Simulation summary

PET-OMAD-S (machine-learned potential) predicts that orthorhombic ordered In0.75Ga0.25P0.25As0.75 (No. 25) has a mean atomic volume of 26.1 Å^3/atom.
PET-OMat-S+D3(BJ) (machine-learned potential) gives zinc-blende beryllium sulfide (No. 216) a mean atomic volume of 14.0 Å^3/atom.